Calculated properties

Q: What does r2SCAN meta-GGA give for a near-interface Si dangling bond (back-bonds to 2 Si, 1 O) with its Si replaced by As, HfO2 on Si(001) (at a depth of 0.6 Å in Si, measured from interface 2 between its lower (001) face and HfO2) (remark: one site in one model; not checked against measurements)?
A: The passivation reaction energy (negative if exothermic) exchanging atoms with grey As and Si (Fermi level at mid-gap of Si) is -0.05 eV.